Calculated properties

With MACE-MPA-0 (machine-learned potential), we obtain for TlLiO [Pmmn] (remark: doubtful: it relaxed to a cell whose proportions differ from the given one's by over 8%) an incompressibility of 30 GPa.

Calculations on In3PtPd2Ta3 [P-62m] with GGA-PBEsol yield an incompressibility of 178 GPa.

Calculations on Ru7V [Fm-3m] with r2SCAN meta-GGA yield an incompressibility of 317 GPa.

Calculations on Cd6Cu [R-3] (on the lattice of Ag6Cu) with PET-MAD-S 1.6 (machine-learned potential) yield an incompressibility of 138 GPa.

Calculations on Ir4FeLa2Ge3 [P-4m2] with r2SCAN meta-GGA (remark: not the ground state) yield an incompressibility of 160 GPa.

Calculations on OsBe4Ge [F-43m] with GGA-PBEsol yield an incompressibility of 187 GPa.

Calculations on Mg2NaCsP2 [P4mm] with GGA-PBEsol yield an incompressibility of 24 GPa.

With PET-OMat-S (machine-learned potential), we obtain for AlW6Nb [R-3m] an incompressibility of 252 GPa.

With MACE-MPA-0 (machine-learned potential), we obtain for Al3PtNi2 [P3m1] an incompressibility of 139 GPa.

With GFN1-xTB (tight binding), we obtain for Bi2Se2Te [Pm] an incompressibility of 47 GPa.

Calculations on In4SeS4 [C2/m] with PET-MAD-S 1.6 (machine-learned potential) yield an incompressibility of 52 GPa.

With PET-OMat-S (machine-learned potential), we obtain for Mn4V3Si [R-3m] an incompressibility of 209 GPa.

Calculations on RhCs2I5 [P4/mmm] with SevenNet-0 (machine-learned potential) yield an incompressibility of 6 GPa.

When PbS (galena, Fm-3m) is measured, the bulk modulus is 52.88 GPa (298 K). Calculations on PbS [I4/mmm] with rev-vdW-DF2 yield an incompressibility of 57 GPa.

Calculations on CuNb2CS2 [P3m1] with GGA-PBEsol yield an incompressibility of 174 GPa.

Calculations on Ga4P3F3 [Cm] with SevenNet-0 (machine-learned potential) yield an incompressibility of 47 GPa.